| compound | space group | system | functional | remark | result |
|---|---|---|---|---|---|
| beta-Ga2O3 | C2/m, #12 | Zn_i defect, μi = μi(pure element) for every species | rev-vdW-DF2 with HSE06 band edges | a lower state may be missing; not checked against measurements | formation energy with the Fermi level at midgap 0.54 eV; preferred defect charge q with the electron chemical potential at mid-gap 2 e |
| zinc-blende GaP | - | As_P defect, μi = μi(pure element) for every species | rev-vdW-DF2 with HSE06 band edges | not checked against measurements | formation energy with the Fermi level at midgap 0.24 eV; preferred defect charge q with the electron chemical potential at mid-gap 0.00 e |
| alpha-TeO2 | P41212 | Cl on O's site, with the pure elements as reservoirs | rev-vdW-DF2 with HSE06 band edges | not checked against measurements | formation energy with the Fermi level at midgap 1.56 eV; preferred defect charge q with the electron chemical potential at mid-gap 1 e |
| Pb2ZrTiO6 | R3m | Hf on Ti's site, with the pure elements as reservoirs | HSE06 | a hybrid suits this metal reservoir poorly; not checked against measurements | formation energy with the Fermi level at midgap -1.09 eV; preferred defect charge q with the electron chemical potential at mid-gap 0.00 e; defect formation energy ΔHD,q (q = 0, EF = EV) -1.09 eV |